the aqueous cleavage of the Si-O bond of Si(OSiH3)2(O⁻)-OSiH3 (a cluster model of SiO2 in an alkali) by HF with H3O⁺ (microsolvated by 3 additional H2O, c(preassociated etchant) = 1 mol/L, associative path) was studied in PBE0-D3(BJ)/SMD//B3LYP-D4 (remark: this method missed its lab check; the change with temperature is unreliable), where its log₁₀(k_TST/s⁻¹) per bond (80 °C, [preassociated etchant] = 1 M) equals 5.4.
water-induced Sn–O bond scission in aqueous Sn(OH)3-OSn(OH)3 (a molecular model of SnO2) (hydrolytic cleavage in neat water with 3 additional explicit waters) was studied in LC-ωPBE-D3(BJ)/SMD//B3LYP-D4 (remark: this method missed its lab check; the change with temperature is unreliable; the metal has fewer neighbors than in many solids, so may react far more easily than its film; the metal may hold too few waters; ωB97M-V's barriers on metals are below measured ones; forms with a further bridge, which can be much lower, were left out), where its log10 of the per-bond transition state theory rate in s⁻¹ at 80 °C in pure H2O equals 5.6 and its log10 of the per-bond transition state theory rate in s⁻¹ at 160 °C in pure H2O equals 6.8.
aqueous-phase scission of the gallium–oxygen bond in GaCl2(H2O)-OGa(OH)2(H2O) (a molecular model for Ga2O3) by HCl (via initial addition of the incoming ligand to the metal, 1 M etchant as a preformed complex, 3 added explicit waters) was studied in LC-ωPBE-D3(BJ)/SMD//B3LYP-D4 (remark: this method missed its lab check; the change with temperature is unreliable; the metal has fewer neighbors than in many solids, so may react far more easily than its film; the metal may hold too few waters; ωB97M-V's barriers on metals are below measured ones; forms with a further bridge, which can be much lower, were left out), where its log₁₀(k_TST/s⁻¹) per bond (80 °C, [preassociated etchant] = 1 M) equals 6.9.
the aqueous cleavage of the Sn-O bond of Sn(OH)3-OSn(OH)2CH3 (a cluster model of a tin-oxo resist) by HF with H3O⁺ (3 further explicit waters, etchant at 1 mol/L, its parts already together, a path on which the metal first binds the new group) was studied in ωB97M-V/C-PCM//B3LYP-D4 (remark: this method missed its lab check; the change with temperature is unreliable; the metal has fewer neighbors than in many solids, so may react far more easily than its film; the metal may hold too few waters; ωB97M-V's barriers on metals are below measured ones; forms with a further bridge, which can be much lower, were left out), where its log₁₀(k_TST/s⁻¹) per bond (80 °C, [preassociated etchant] = 1 M) equals 4.7.
the aqueous oxidation of the Si-Si bond of Si(SiH3)(OH)2-SiH3 (a cluster model of silicon) by H2O2 (1 further explicit water, etchant at 1 mol/L, multistep oxidation) was studied in LC-ωPBE-D3(BJ)/SMD//B3LYP-D4 (remark: this method missed its lab check; the change with temperature is unreliable), where its log10 of the pseudo-first-order Eyring rate constant per bond in s⁻¹ at 80 °C and 1 mol/L etchant equals -5.4.
Ge–O bond cleavage in GeH3-OH via acid hydrolysis with H3O⁺ in water (3 added explicit waters, c(etchant) = 1 mol/L, along the associative path) was studied in DLPNO-CCSD(T)/CBS//B3LYP-D4 plus ωB97M-V/SMD solvation (remark: this method missed its lab check; the change with temperature is unreliable), where its log10 of the pseudo-first-order Eyring rate constant per bond in s⁻¹ at 80 °C and 1 mol/L etchant equals 5.8 and its log10 of the pseudo-first-order Eyring rate constant per bond in s⁻¹ at 160 °C and 1 mol/L etchant equals 5.7.
Within ωB97M-V/C-PCM//B3LYP-D4, the aqueous Ge(OH)3-SiH3 + HF + H3O⁺ reaction (Ge–Si cleavage, SiGe cluster model) (microsolvated by 3 additional H2O, c(preassociated etchant) = 1 mol/L, associative path) (remark: this method missed its lab check; the change with temperature is unreliable; ωB97M-V's barriers for Ge and SiGe are far above those from measured etch rates) is found to have a log₁₀(k_TST/s⁻¹) per bond (80 °C, [preassociated etchant] = 1 M) of -19.2.
Within r2SCAN-D4/SMD//B3LYP-D4, the aqueous cleavage of the Sc-O bond of ScCl2(H2O)-OSc(OH)2(H2O) (a cluster model of Sc2O3) by HF (3 further explicit waters, etchant at 1 mol/L, a path on which the metal first binds the new group) (remark: this method missed its lab check; the change with temperature is unreliable; the metal has fewer neighbors than in many solids, so may react far more easily than its film; the metal may hold too few waters; ωB97M-V's barriers on metals are below measured ones; forms with a further bridge, which can be much lower, were left out) is found to have a log10 of the pseudo-first-order Eyring rate constant per bond in s⁻¹ at 80 °C and 1 mol/L etchant of 5.6.